First-principles data

## Hf₂Si(001) on top of cubic GeTe(100)
r2SCAN+rVV10 with HSE06 band edges results
remark: this method failed a lab check: a barrier's change between two metals on one substrate
Schottky barrier to the conduction band: 0.321 eV
Schottky barrier to the valence band: -0.0397 eV

## Au(110) on top of BaPdS₂(110)
r2SCAN+rVV10 with HSE06 band edges results
remark: this method failed a lab check: a barrier's change between two metals on one substrate
Schottky barrier to the conduction band: 0.144 eV
Schottky barrier to the valence band: 1.06 eV

## Pnma NiGe(101) on I4/mmm La2O2Te(101)
r2SCAN+rVV10 with HSE06 band edges results
remark: this method failed a lab check: a barrier's change between two metals on one substrate
Schottky barrier to the conduction band: 1.77 eV
Schottky barrier to the valence band: 0.848 eV

## Nb₅Te₄(100) on top of Ca₄Bi₂O(001)
r2SCAN+rVV10 with HSE06 band edges results
remark: this method failed a lab check: a barrier's change between two metals on one substrate
Schottky barrier to the conduction band: 1.20 eV
Schottky barrier to the valence band: -0.279 eV

## Mg(0001) on top of KPrO₂(0001)
r2SCAN+rVV10 with HSE06 band edges results
remark: this method failed a lab check: a barrier's change between two metals on one substrate; 4f levels left out
Schottky barrier to the conduction band: 4.28 eV
Schottky barrier to the valence band: 0.743 eV

## Re(0001) on LaAlO3(10−14) (rhombohedral perovskite structure)
r2SCAN+rVV10 with HSE06 band edges results
Schottky barrier to the conduction band: 1.55 eV

## CuAu(101) bonded to TeO₂(100)
r2SCAN+rVV10 with HSE06 band edges results
Schottky barrier to the conduction band: 1.95 eV

## GaSb(110) contacted by TiN
r2SCAN with HSE06 band edges results
remark: this method failed a lab check: a barrier's change between two contacts on one III–V crystal; this method failed a lab check: a barrier's change between two nitrides or other such compounds on Si or Ge
Schottky barrier to the conduction band: 0.511 eV
Schottky barrier to the valence band: 0.0269 eV

## MoSi₂(001) on top of Li₂O(111), lattice match 2
r2SCAN+rVV10 with HSE06 band edges results
remark: this method failed a lab check: a barrier's change between two metals on one substrate
Schottky barrier to the conduction band: 4.41 eV
Schottky barrier to the valence band: 2.26 eV

## Pt₅Se₄(001) on top of Na₂Te(111)
r2SCAN+rVV10 with HSE06 band edges results
remark: this method failed a lab check: a barrier's change between two metals on one substrate
Schottky barrier to the conduction band: 1.67 eV
Schottky barrier to the valence band: 1.05 eV

## I4/mcm Ni2B(101) on P63mc ZnO(10-10)
r2SCAN+rVV10 with HSE06 band edges results
remark: this method failed a lab check: a barrier's change between two metals on one substrate
Schottky barrier to the conduction band: 0.144 eV
Schottky barrier to the valence band: 2.38 eV

## ML BiOI/Co(10-10) interface
r2SCAN+rVV10 with HSE06 band edges results
remark: this method failed a lab check: a barrier's change between two contacts, against spectra
Schottky barrier to the conduction band: -0.552 eV
Schottky barrier to the valence band: 2.61 eV

## Ir(111) on Na2O(111) (antifluorite structure)
r2SCAN+rVV10 with HSE06 band edges results
Schottky barrier to the conduction band: 2.59 eV

## ThN(111) on top of cubic GaN(110)
r2SCAN+rVV10 with HSE06 band edges results
remark: this method failed a lab check: a barrier's change between two metals on one substrate
Schottky barrier to the conduction band: 0.850 eV
Schottky barrier to the valence band: 2.15 eV

## Fm-3m Ac(100) on Fm-3m SrSe(100)
r2SCAN+rVV10 with HSE06 band edges results
remark: this method failed a lab check: a barrier's change between two metals on one substrate
Schottky barrier to the conduction band: 0.199 eV
Schottky barrier to the valence band: 2.74 eV

## Au(111) bonded to Si-terminated La₂SiO₅(010)
r2SCAN+rVV10 with HSE06 band edges results
Schottky barrier to the conduction band: 3.24 eV

## P-31m Ta2N(0001) on F-43m AlSb(111)B
r2SCAN+rVV10 with HSE06 band edges results
remark: this method failed a lab check: a barrier's change between two metals on one substrate
Schottky barrier to the conduction band: 1.24 eV
Schottky barrier to the valence band: 0.313 eV

## TiB₂(0001) on top of AlAs(111)A
r2SCAN+rVV10 with HSE06 band edges results
remark: this method failed a lab check: a barrier's change between two metals on one substrate
Schottky barrier to the conduction band: 0.776 eV
Schottky barrier to the valence band: 1.20 eV

## P6/mmm YSi2(10-11) on R-3m NaRhO2(0001)
r2SCAN+rVV10 with HSE06 band edges results
remark: this method failed a lab check: a barrier's change between two metals on one substrate
Schottky barrier to the conduction band: 2.09 eV
Schottky barrier to the valence band: 1.16 eV

## La(111) bonded to SrHfO₃(001)
r2SCAN+rVV10 with HSE06 band edges results
Schottky barrier to the conduction band: 0.991 eV

## TaSe₃(10-1) on top of CaZn₂As₂(0001)
r2SCAN+rVV10 with HSE06 band edges results
remark: this method failed a lab check: a barrier's change between two metals on one substrate
Schottky barrier to the conduction band: 1.34 eV
Schottky barrier to the valence band: -0.129 eV

## MoC(10-11) on top of Ca₂PI(0001)
r2SCAN+rVV10 with HSE06 band edges results
remark: this method failed a lab check: a barrier's change between two metals on one substrate
Schottky barrier to the conduction band: 0.615 eV
Schottky barrier to the valence band: 1.71 eV

## Pm-3m TmAu(110) on P-3m1 BaMg2Sb2(10-11)
r2SCAN+rVV10 with HSE06 band edges results
remark: this method failed a lab check: a barrier's change between two metals on one substrate; 4f levels left out
Schottky barrier to the conduction band: 0.224 eV
Schottky barrier to the valence band: 0.942 eV

## SiGe(110) contacted by Ir
r2SCAN with HSE06 band edges results
Schottky barrier to the conduction band: 0.764 eV
Schottky barrier to the valence band: 0.270 eV